formula & system & method & remark & decimal log of the ratio of uptake rates on oxidized TiN and on SiO2 at 150 °C & decimal log of the ratio of uptake rates on oxidized TiN and on SiO2 at 250 °C & decimal log of the ratio of uptake rates on oxidized TiN and on SiO2 at 350 °C \\
\hline
TiN(111) with a full O layer on the sites of the next N layer and one third of the O terminated by H, versus amorphous SiO2 (4.1 OH/nm²) & initial uptake of tetrakis(dimethylamido)zirconium with no inhibitor, gas-phase precursor at a pressure of 10 Pa & transition-state theory on r²SCAN+rVV10 (no better than guessing on published processes) & this method missed its lab check on sticking probabilities; first steps on ideal surfaces, not a film's selectivity; one patch of a glass that a learned potential made; the slab has a lower form; this approach missed its lab check on selectivity; uptake on SiO2 may be too high; uptake on oxidised TiN is rough & 0.0 & 0.0 & 0.0 \\